Computed values

When tetragonal BaSrZr₂O₆ (space group P4/mmm, no. 123) is calculated with DFT (PBEsol) (remark: doubtful), the mean distance to the nearest neighbour is 2.239 Å and the lattice constant c is 8.302 Å.
We ran DFT (PBE) on monoclinic NbCr₂RuCN (space group Pm, no. 6) (2 + 2 superlattice) (remark: doubtful: the cells may differ in a second way, such as a distortion that only some of them made, so their differences needn't come from the stated change) and found that its mean distance to the nearest neighbour is 1.969 Å, its β of the conventional cell is 90.79 °, its mean distance from N to its nearest neighbour is 1.883 Å and its mean distance from C to its nearest neighbour is 1.933 Å.
When monoclinic SnGeSeS (space group Pm, no. 6) (3 + 3 superlattice) is calculated with DFT (PBE) (remark: doubtful: differences from other cells or methods may come from unequal k-meshes, smearings or other settings), the mean distance to the nearest neighbour is 2.672 Å.
When NaLiSb2Se4 (space group P21/m) (2 + 2 superlattice) is calculated with r2SCAN meta-GGA (remark: doubtful: differences from other cells or methods may come from unequal k-meshes, smearings or other settings), the mean distance to the nearest neighbour is 2.689 Å.